formula, symmetry, case, functional, remark, work function [eV]
BaZn2Sb2, P4/nmm, "(100) surface, 12.6 Å film", BEEF-vdW, -, 3.85
(1 1 0) orthorhombic Mg-Pd-Au compound Mg₃PdAu surface, "Cmcm, #63", 9.0 Å thick film, r2SCAN+rVV10, -, 3.88
(1 1 0) tetragonal V-Rh-Ni-Zn compound VRhNiZn surface, "P4mm, #99", 5.7 Å thick film, PBEsol, -, 4.76
(1 1 0) tetragonal Fe-Rh-Al compound FeRh₂Al₃ surface, "P4/mmm, #123", 6.2 Å thick film, r2SCAN, -, 4.76
Mn2Fe3Ni2, C2/m, "(100) surface, 4.9 Å film", r2SCAN, not the ground state; doubtful, 4.41
AuAg2S2, I4/mmm, "(101) surface, 3.6 Å film", HSE06, -, 6.05
tetragonal LaIrRhAs₂ (lanthanum iridium rhodium arsenide), "P4/nmm, #129", "(1 0 0) slab, 6.5 Å thick film", HSE06, -, 3.91
Cu5Zn2Al, -, "(100) film, about 7 Å thick ({110} on the underlying tetragonal axes), with In for the outermost Al", r2SCAN, -, 4.43
LiCaCoH6, -, "(110) film, about 9 Å thick, with Br for the outermost H", vdW-DF2, doubtful, 3.65
Sr-Zn compound SrZn, -, "(001) surface slab, thickness ~12 Å, Hg replacing the outermost Zn atoms", optPBE-vdW, -, 3.02
(1 1 0) tetragonal V-Pt compound VPt₄ surface, "I4/m, #87", 4.3 Å thick film, rMS-RPBEl, -, 5.28
(1 0 0) tetragonal Fe-Ir compound Fe₇Ir surface, "I4/mmm, #139", 10.1 Å thick film, r2SCAN, -, 4.87
NiCu, Pnma, "(100) surface, 7.0 Å film", HSEsol, doubtful, 4.43
hexagonal Co₂AsTe₂, "P6₃/mmc, #194", "2D sheet, 2 ML", r2SCAN+rVV10, -, 4.81
(0 1 0) orthorhombic La-Rh-Zn compound LaRh₂Zn₅ surface, "Immm, #71", 11.2 Å thick film, r2SCAN+D3(BJ), -, 3.99
(1 0 0) orthorhombic Ba₄AsBr₅ surface, "Immm, #71", 7.3 Å thick film, LDA, -, 2.90
(1 0 1) tetragonal Y-Ti compound Y₈Ti surface, "I4/mmm, #139", 8.8 Å thick film, LDA, -, 3.02
Y-Zn-Al compound Y₂Zn₂Al, -, "(100) surface slab, ≈10-Å-thick layer with the outermost Y substituted by Sc, indices in the ordered crystal's lattice basis", HSE06, -, 3.24
TaPd2, -, "(001) film, about 12 Å thick", TM, -, 5.13
(1 1 0) tetragonal Ta-Au compound TaAu₅ surface, "P4/mmm, #123", 8.2 Å thick film, LDA, -, 4.90
orthorhombic Ta₃W₂C₅ (tantalum tungsten carbide), "Immm, #71", "(0 1 0) slab, 8.8 Å thick film", r2SCAN, -, 3.85
Sc₂NiAl₄Si₂ (scandium nickel aluminum silicide), -, "(001) surface slab, thickness ≈ 9 Å, indices referred to the ordered cell", LDA, -, 3.54
(0 0 1) monoclinic Pt-Au-Zn compound Pt₂AuZn₆ surface, "C2/m, #12", 15.7 Å thick film, r2SCAN, -, 3.96
HfCo2Al5, I4/mmm, "(100) surface, 9.8 Å film", r2SCAN, -, 4.51